At the PET-OMat-S (machine-learned potential) level, Cr3Hf2Mn (R-3m, #166) shows a ΔHf of -0.17 eV/atom. At the PET-OMat-S (machine-learned potential) level, Mg3Ag2Zn (Cmmm) shows a ΔHf of -0.19 eV/atom. According to DFT-LDA, IrNbSi (F-43m, #216) has a ΔHf of -0.73 eV/atom. According to HSE06 hybrid DFT, Mg2Pd3Sn (P-3m1) (remark: doubtful: it includes the strain energy of another functional's geometry) has a ΔHf of -0.86 eV/atom.